Simulation summary

According to TASK, interstitial O near the interface of amorphous HfO2 on amorphous SiO2 (1.8 Å into the amorphous HfO2 from interface 2, bonded to 4 Hf at charge +2, bonded to 2 Hf + 1 Si at charge -2) (remark: one site in one model; shallow levels aren't counted; includes a wider rearrangement of the stack; the defect moves or rebonds away from this site; its depth differs with its charge) has a stable charge state at the a-HfO2 VBM of 2 e and a most stable charge state when EF lies at the CBM of a-HfO2 of -2 e.